We ran BLYP on HgCdSe2 [I-42d] and found that its calculated VBM–CBM gap is 0.00 eV. We ran r2SCAN on Ti3Ge [Pm-3n] and found that its electronic density of states near the Fermi level (within about 0.4 eV) is 1.336 states/eV per atom.